First-principles data

Crystal	Symmetry	Functional	Result
Ta₂N₃Cl	Fmmm	r2SCAN meta-GGA	first-step copper uptake by weight of starting material 14.5 %
TaW₃B₂	Fmm2	r2SCAN meta-GGA	net magnetic moment μ 0.00 μB/atom